| formula | system | theory | mean Bader charge on O atoms [e] |
|---|---|---|---|
| polar orthorhombic (Pca21) Hf0.5Zr0.5O2 | (011) film at -1% biaxial strain, one quasi-random Hf16Zr16O64 cell | r2SCAN+rVV10 | -1.35 |